Computed values

short-circuited V/KNbO₃/V heterostructure (tetragonal P4mm film, all layers (001)-oriented), 17 cation planes thick, ending in KO, bcc V strained to fit the film, started as one domain, polarity named as it started / r²SCAN+rVV10 (remark: not checked against measurements; the electrode is strained by up to 5.8%; the film split into two opposed domains, so its polarization and field are only means; sensitive to the k-mesh; carriers spilled into the film in r2SCAN+rVV10, so barriers and fields reflect a pinned band edge, not the interface; rough, as the potential in the film isn't linear) / electric displacement field at the center of the film: 9.3 μC/cm²
short-circuited Au/PbTiO₃/Au heterostructure (tetragonal P4mm film, all layers (001)-oriented), TiO₂-terminated film of 17 cation planes between fcc Au electrodes strained to fit it, abrupt single-domain / r²SCAN+rVV10 (remark: not checked against measurements; the electrode is strained by up to 5.7%; sensitive to the k-mesh; a band edge is near the Fermi level in r2SCAN+rVV10, so carriers may spill into the film) / electric displacement field at the center of the film: 73.9 μC/cm²